First-principles data

Compound	Symmetry	Method	Remark	Net moment [μB/atom]
BiScS2	C2/c	r2SCAN+rVV10	-	0.00
LiTlLaTe₄	P4/nmm	r2SCAN+rVV10	-	0.00
Ti₃Ni₂Zn₃	P4/mmm	r2SCAN meta-GGA	-	0.00
Sc₂Ti₂N₃	C2/m	r2SCAN meta-GGA	-	0.00
Fe3GaSi2	P212121	r2SCAN meta-GGA	-	0.74
Ca₇Sn₃O₂	Cmmm	r2SCAN meta-GGA	-	0.00
Mn₁₁Si₈	Pnma	r2SCAN meta-GGA	-	1.51
Bi24OsTe23Se24	Cm	r2SCAN+rVV10	the magnetic order is undecided	0.01
V3Zn	Cmmm	r2SCAN meta-GGA	the magnetic order is undecided	0.00
Ti3Rh2In3	P-62m	r2SCAN meta-GGA	-	0.00
Y₂WO₆	P2₁2₁2₁	r2SCAN meta-GGA	-	0.00
Tm₄PtGe₃	Pmm2	r2SCAN meta-GGA	4f moments left out	0.00